Simulation summary

Calculations on Ni$_3$ZnAl$_6$ (P-3m1, #164) with DFT (r2SCAN) yield a bulk modulus B$_0$ of 131 GPa.
With r²SCAN+rVV10 with HSE06 band edges, we obtain for tetragonal GeO$_2$ (100)/orthorhombic As$_2$O$_5$ (100) a hole barrier from GeO$_2$ into As$_2$O$_5$ of 1.45 eV and an electron barrier from As$_2$O$_5$ into GeO$_2$ of 1.41 eV.
Calculations on the hexagonal Cr$_2$AlC (0001)/B1 LiF (100) contact with r²SCAN+rVV10 with HSE06 band edges (remark: this method failed a lab check: a barrier's change between two metals on one substrate) yield a φ$_{Bn}$ of 4.62 eV and a φ$_{Bp}$ of 7.23 eV.
Calculations on the interface between Ce (001) and LiF (110) with r²SCAN+rVV10 with HSE06 band edges yield a φ$_{Bn}$ of 4.05 eV.
Calculations on cubic C (110)/cubic Ge (111), fit 3 with r²SCAN+rVV10 with HSE06 band edges yield a hole barrier from C into Ge of -1.38 eV and an electron barrier from Ge into C of 3.26 eV.
With r²SCAN+rVV10, we obtain for R-3c Al2O3(0001) on Fm-3m TmN(100) a work of separation per unit area of 1.95 J m⁻², a shortest interatomic distance across the interface of 1.86 Å and an interface dipole potential of -0.766 eV.
With r²SCAN+rVV10, we obtain for cubic Ir (100) on top of cubic NbC (100), fit 2 a work of separation per unit area of 4.11 J m⁻², a shortest interatomic distance across the interface of 2.06 Å and a contact potential of 1.96 eV.
Calculations on Pmc21 InGaN2(010) [wurtzite (10-10)] on Fm-3m TmN(100) with r²SCAN+rVV10 yield a work of separation per unit area of 1.44 J m⁻², a shortest interatomic distance across the interface of 2.03 Å and an interface dipole potential of 1.39 eV.
Calculations on Ti(0001) on YF3(111) (β-YF3 structure) with r²SCAN+rVV10 yield an interfacial distance of 1.55 Å.
With r²SCAN+rVV10 with HSE06 band edges, we obtain for Fm-3m Cu(111) on C2/c Li3TaO4(001) (remark: this method failed a lab check: a barrier's change between two metals on one substrate) a φ$_{Bn}$ of 2.30 eV and a φ$_{Bp}$ of 3.86 eV.
With r²SCAN+rVV10 with HSE06 band edges, we obtain for cubic CsBr (110)/cubic BaSnO$_3$ (100) a hole barrier from CsBr into BaSnO$_3$ of -0.308 eV and an electron barrier from BaSnO$_3$ into CsBr of 2.67 eV.
With DFT (r2SCAN), we obtain for Ti$_8$Ga$_4$N(10-10) surface (P6$_3$/mmc, #194) a work function φ of 4.0 eV.
With r²SCAN+rVV10 with HSE06 band edges, we obtain for hexagonal BeO (10-10)/trigonal TiS$_2$ (0001) a hole barrier from BeO into TiS$_2$ of -2.33 eV and an electron barrier from TiS$_2$ into BeO of 6.65 eV.
Calculations on cubic GaAs (110) on top of cubic AgBr (110), fit 2 with r²SCAN+rVV10 yield a work of separation per unit area of 1.03 J m⁻², a shortest interatomic distance across the interface of 2.48 Å and an interface dipole potential of -0.690 eV.
Calculations on In$_{0.4375}$Ga$_{0.5625}$As$_{0.5}$Sb$_{0.5}$/In$_{0.1875}$Al$_{0.8125}$As$_{0.125}$Sb$_{0.875}$ (substrate: InAs(001)) with HSE06 + SOC yield an electron barrier from In$_{0.4375}$Ga$_{0.5625}$As$_{0.5}$Sb$_{0.5}$ into In$_{0.1875}$Al$_{0.8125}$As$_{0.125}$Sb$_{0.875}$ of 0.937 eV, a hole barrier from In$_{0.4375}$Ga$_{0.5625}$As$_{0.5}$Sb$_{0.5}$ into In$_{0.1875}$Al$_{0.8125}$As$_{0.125}$Sb$_{0.875}$ of 0.102 eV, a theoretical E$_g$(In$_{0.4375}$Ga$_{0.5625}$As$_{0.5}$Sb$_{0.5}$) of 0.334 eV and a theoretical E$_g$(In$_{0.1875}$Al$_{0.8125}$As$_{0.125}$Sb$_{0.875}$) of 1.37 eV.
With r²SCAN+rVV10, we obtain for hexagonal V$_2$AlC (0001) on top of rhombohedral InF$_3$ (11-20), fit 3 a shortest interatomic distance across the interface of 2.03 Å and an interface dipole potential of -1.28 eV.
With r²SCAN+rVV10, we obtain for bct In (110) on top of B1 CdO (100), fit 2 a shortest interatomic distance across the interface of 2.39 Å and an interface dipole potential of 0.393 eV.
With HSE06 + SOC, we obtain for Al$_{0.375}$Ga$_{0.625}$P$_{0.5}$Sb$_{0.5}$/AlAs$_{0.3125}$P$_{0.625}$Sb$_{0.0625}$ (substrate: GaAs(001)) an electron barrier from Al$_{0.375}$Ga$_{0.625}$P$_{0.5}$Sb$_{0.5}$ into AlAs$_{0.3125}$P$_{0.625}$Sb$_{0.0625}$ of -0.431 eV, a hole barrier from Al$_{0.375}$Ga$_{0.625}$P$_{0.5}$Sb$_{0.5}$ into AlAs$_{0.3125}$P$_{0.625}$Sb$_{0.0625}$ of 0.822 eV, a theoretical E$_g$(Al$_{0.375}$Ga$_{0.625}$P$_{0.5}$Sb$_{0.5}$) of 1.31 eV and a theoretical E$_g$(AlAs$_{0.3125}$P$_{0.625}$Sb$_{0.0625}$) of 1.70 eV.
With HSE06 + SOC, we obtain for MgS/MgTe$_{0.25}$S$_{0.75}$ (substrate: GaAs(110)) an electron barrier from MgS into MgTe0.25S0.75 of -0.0252 eV, a theoretical E$_g$(MgS) of 4.53 eV and a theoretical E$_g$(MgTe0.25S0.75) of 2.93 eV.
With HSE06 + SOC, we obtain for In0.5625Ga0.4375As/In0.625Al0.0625Ga0.3125As on InP(001) an electron barrier from In$_{0.5625}$Ga$_{0.4375}$As into In$_{0.625}$Al$_{0.0625}$Ga$_{0.3125}$As of 0.00961 eV, a hole barrier from In$_{0.5625}$Ga$_{0.4375}$As into In$_{0.625}$Al$_{0.0625}$Ga$_{0.3125}$As of 0.0190 eV, a theoretical E$_g$(In$_{0.5625}$Ga$_{0.4375}$As) of 0.601 eV and a theoretical E$_g$(In$_{0.625}$Al$_{0.0625}$Ga$_{0.3125}$As) of 0.630 eV.
Calculations on cubic LiI (100)/monoclinic As$_2$Se$_3$ (010) with r²SCAN+rVV10 with HSE06 band edges yield a hole barrier from LiI into As$_2$Se$_3$ of -0.502 eV and an electron barrier from As$_2$Se$_3$ into LiI of 2.50 eV.
Calculations on ZnS (110) with a CaSi overlayer with DFT (r2SCAN) yield an interfacial energy γ of -1.01 J m⁻².
Calculations on Pt$_3$Ta on a-Al$_2$O$_3$ with DFT (r2SCAN) (remark: a learned potential made the glass) yield a vacuum work function of the electrode cleaved from the insulator of 4.79 eV and an unrelaxed W$_{sep}$ of 1.62 J m⁻².
Calculations on WTe$_3$O$_{12}$ (R-3, #148) with r²SCAN+rVV10 yield a bulk modulus B$_0$ of 104 GPa.